{"formula": "dissociation of adsorbed CH3CH into adsorbed CH3C and H on Ru(10-15)", "xc": "harmonic transition-state theory on rev-vdW-DF2", "remark": "this method missed its lab check on barriers", "log10 k_fwd (s⁻¹) at 200 °C": 11.0, "log10 k_fwd (s⁻¹) at 300 °C": 11.3, "log10 k_fwd (s⁻¹) at 400 °C": 11.5, "log10 of the site-normalized backward rate constant in s⁻¹ at unit coverages, 300 °C": 5.2}